According to r²SCAN, Au3Pd12Nb (P4/mmm, No. 123) has a magnetisation of 0.049 T and a spin polarisation at Fermi level of -18 %.
According to r²SCAN, Pd3TaTi2 (Cmmm, No. 65) has an elastic constant (C11) of 215 GPa, an elastic constant (C12) of 168 GPa, an elastic constant (C13) of 136 GPa, an elastic constant (C22) of 218 GPa, an elastic constant (C23) of 140 GPa and an elastic constant (C33) of 294 GPa.
At the r2SCAN shifted to the HSE06 gap level, GaP (P4_2/mnm, No. 136) shows a refractive index at long wavelengths of 2.91, an electronic permittivity of 8.47, a refractive index at 589 nm of 3.19, a birefringence at long wavelengths of 0.073, a birefringence at 589 nm of 0.140 and an onset of direct absorption at 1 per μm of 2.71 eV. When GaP (F-43m) is measured, the refractive index is 3.31 (visible) and the electronic permittivity is 9.11 (300 K).
According to r2SCAN with spin–orbit coupling, CH3CsN2O (P2_12_12_1, No. 19) has a valence spin splitting of 0.00 meV and a conduction spin splitting of 0.00 meV.